DFT results

Formula & Case & Method & Remark & Reaction threshold energy from thermochemistry at 0 K [eV] \\
\hline
gas-phase electron-impact dissociative ionization e + IrBr(CO)₂ → Ir(CO)₂⁺ + Br + 2e & - & PBE0-D3(BJ)//ωB97X-D3(BJ) & not checked against measurements; a ground state's spin is unsure & 11.94 \\
gas-phase dissociative ionization e⁻ + ZrCl2(NMe2)2 → ZrCl2(NMe2) + NMe2⁺ + 2 e⁻ & - & PBE0-D3(BJ)//ωB97X-D3(BJ) & not checked against measurements; a ground state's spin is unsure; the ion is taken intact, though it has a lower isomer & 12.37 \\
electron-induced heterolysis AlH₂(NH₂) → AlH₂⁺ + NH₂⁻ in the gas phase & - & CCSD(T)//ωB97X-D3(BJ) & not checked against measurements & 11.05 \\
process Ge(O)H₂(g) + e⁻ → GeH₂(g) + O⁺(g) + 2e⁻ & - & CCSD(T)//ωB97X-D3(BJ) & not checked against measurements & 18.13 \\
gas-phase dissociative ionization e⁻ + BCl(OtBu) → BCl + OtBu⁺ (rearranged) + 2 e⁻ & - & B2GP-PLYP-D3(BJ)//ωB97X-D3(BJ) & not checked against measurements & 10.18 \\
the gas-phase dissociative electron attachment e⁻ + Mn(allyl) → Mn + allyl⁻ & - & r2SCAN-D4//ωB97X-D3(BJ) & not checked against measurements & 1.20 \\
gas-phase dissociative electron attachment e⁻ + ZnH(OSiMe3) → ZnH + OSiMe3⁻ & - & r2SCAN-D4//ωB97X-D3(BJ) & not checked against measurements & 1.63 \\
gas-phase dissociative electron attachment e⁻ + C2F5CH=CH2 → CH2CHCF2 + CF3⁻ & parent molecule: 3,3,4,4,4-pentafluoro-1-butene & ωB97M-V//ωB97X-D3(BJ) & not checked against measurements & 1.77 \\